We ran r²SCAN on Zr₂Co₂Ga [P4/mbm, No. 127] and found that its shear modulus is 56 GPa and its Young's modulus is 147 GPa.

When La₂FeGaO₆ [P2₁/c, No. 14] is calculated with r2SCAN+U, the shear modulus is 86 GPa and the Young's modulus is 223 GPa.

When La₅Pb₂Sb [Pbam, No. 55] is calculated with r2SCAN+rVV10, the shear modulus is 23 GPa and the Young's modulus is 60 GPa.

When LiHf₂N₃ [Immm, No. 71] is calculated with r²SCAN, the shear modulus is 140 GPa and the Young's modulus is 340 GPa.

We ran GGA-PBEsol on Ga₂AsSe [P4/mmm, No. 123] and found that its shear modulus is 45 GPa and its Young's modulus is 112 GPa.

We ran r²SCAN on ordered CuTe₀.₂₅S₀.₇₅ [Pmn2₁, No. 31] and found that its shear modulus is 17 GPa and its Young's modulus is 47 GPa.

When Bi₁₂NiIn₃O₂₈ [P1, No. 1] is calculated with r²SCAN, the shear modulus is 46 GPa and the Young's modulus is 119 GPa.

When Sr₆Cd₅ [Immm, No. 71] is calculated with r²SCAN, the shear modulus is 13 GPa and the Young's modulus is 33 GPa.

When YAg₂Al₃ [P6/mmm, No. 191] is calculated with r²SCAN, the shear modulus is 62 GPa and the Young's modulus is 154 GPa.

We ran r²SCAN on Ti₃ZnN [Cmcm, No. 63] and found that its shear modulus is 107 GPa and its Young's modulus is 262 GPa.

We ran r²SCAN on Ag₃SF [R3, No. 146] and found that its shear modulus is 11 GPa and its Young's modulus is 29 GPa.

We ran r²SCAN on CuHg2GaSe4 [I-4] and found that its shear modulus is 21 GPa and its Young's modulus is 55 GPa.